| Compound | Theory | Remark | Binding energy of the free neutral atom to the sheet (positive if bound) [eV] |
|---|---|---|---|
| interstitial B inside the layer in free-standing monolayer 2H-MoTe2 | HSE06 hybrid DFT | not checked against measurements | 4.93 |
| Si_ad on free-standing ML h-BN | r2SCAN+rVV10 | not checked against measurements | 0.75 |
| C_i (intralayer) in free-standing monolayer 2H-MoSe2 | rev-vdW-DF2 | the same atoms are lower as another defect; not checked against measurements | 4.27 |
| Ni adsorbed on a freestanding phosphorene monolayer | rev-vdW-DF2 | not checked against measurements | 4.13 |